Simulation summary

C40 NbSi₂ (P6₄22, No. 181), -2.4% equibiaxial strain in (0001) by r2SCAN → ε_⊥ (normal to the (0001) plane) 0.844 %
Ta3W2C5 (R-3m), +3% biaxial strain in the (0001) plane by r2SCAN → ε_⊥ (normal to the (0001) plane) -2.231 %